AgPd3Au2Sn8 (Pm); r2SCAN; average DOS within approximately ±0.4 eV of the Fermi level: 0.350 states/eV per atom; energy relative to the composition-weighted average of Pd$_{2}$AuSn$_{4}$ and Ag$_{2}$AuSn$_{4}$ in their R$\bar{3}$m forms: 6.049 meV atom⁻¹